When ZnNaCl$_{3}$ (Cmc2$_{1}$, No. 36) is calculated with RS-DDH, the theoretical energy gap is 7.20 eV.

When AlIn$_{2}$N$_{3}$ (P3m1, No. 156) (under 10 GPa pressure) is calculated with GLLB-SC, the theoretical energy gap is 1.30 eV.

We ran HISS on HfTiSnO6 (P312) and found that its theoretical energy gap is 4.47 eV.

We ran DFT-HSE06 on ZrHfMo (I4mm) (on the lattice of ZrNbMo) and found that its theoretical energy gap is 0.00 eV.